Calculations on cubic YH₂ (111) deposited on tetragonal FeF₂ (110) with r2SCAN+rVV10 yield a shortest distance across the interface of 2.17 angstrom and an interfacial dipole shift of -1.19 eV. With r²SCAN, we obtain for a film of Cu₃Hf on amorphous ZrO₂ (remark: a learned potential made the glass; this method failed a lab check: effective work function on HfO₂) an effective gate work function φm,eff of 3.864 eV. With r2SCAN+rVV10 with HSE06 band edges, we obtain for the cubic MgAl₂O₄ (110)/cubic InP (110) interface an Ev(MgAl₂O₄) - Ev(InP) of -3.41 eV and an Ec(MgAl₂O₄) - Ec(InP) of 2.48 eV. With r2SCAN with HSE06 band edges, we obtain for the Sn–InAlAs₂ (001) interface (remark: this method failed a lab check: a barrier's change between two contacts on one III–V crystal; this method failed a lab check: a barrier's change between two nitrides or other such compounds on Si or Ge) a barrier height ΦBn of 0.55 eV and a barrier height ΦBp of 0.81 eV.